compound & symmetry & system & method & remark & result & experiment \\
\hline
CaYCu4 & F-43m, no. 216 & - & r2SCAN & - & lowest optical-branch frequency at the BZ center (negative for an imaginary mode) 87.54 cm^-1 & - \\
CsCl-type CsBr & Pm-3m & -2.4% biaxial strain in the (110) plane & PBEsol & - & E_strained − E_unstrained 4.982 meV/atom; half-trace of the in-plane stress tensor (compression negative) -0.904 GPa & - \\
Mg5TeSe4 & Immm, no. 71 & +2% biaxial strain in the (100) plane, other dimensions held & mTASK & - & calculated bandgap 3.00 eV & - \\
MoP2 & C2/m & -2.4% uniaxial strain along [001] & HSE06 & - & density of states within about 0.2 eV of the Fermi energy 0.152 states/eV per atom; E_strained − E_unstrained 8.484 meV/atom; uniaxial tensile stress (negative in compression) -8.150 GPa & - \\
Cr & Im-3m, no. 229 & +1% biaxial strain in the (001) plane, other dimensions held & TPSS & - & 589 nm reflectivity 65.06 %; index of refraction at 589 nm 4.641; optical constant k at λ = 589 nm 4.617; index of refraction at 193 nm 1.239; optical constant k at λ = 193 nm 1.822 & unstrained Cr (Im-3m): refractive index 3.281 (at 668 nm) \\
CaB2Se4 & I4/m, no. 87 & - & RS-DDH & - & calculated bandgap 3.20 eV & - \\
KLiSn4Cl10 & I422, no. 97 & at 3 GPa & PBEsol & - & hole eff. mass (directional harmonic avg.) 0.927 m₀ & - \\
C9H3BCl4F2N2 & P-1, no. 2 & - & HISS & - & calculated minimum direct band gap 2.251 eV; hole eff. mass (directional harmonic avg.) 2.899 m₀ & - \\
Sr2SnBi2 & Immm, no. 71 & - & BLYP & - & density of states within about 0.2 eV of the Fermi energy 0.422 states/eV per atom & - \\
LaPdMnGe2 & I-4m2, no. 119 & spins 120° spiral & PBEsol & doubtful & energy relative to the solution from a ferromagnetic initial guess 18.30 meV per Mn atom & - \\
SrTiAs2O8 & C2/c, no. 15 & on the lattice of SrTiP2O8 & PBEsol & - & calculated bandgap 2.64 eV & - \\
Kr & P6_3/mmc, no. 194 & at 1 GPa & LDA & - & V/N 34.0 Å^3/atom & - \\